Simulation summary

[PBEsol] Si: silicon with 3 O added, structure ab2281: energy from the start = -0.41 eV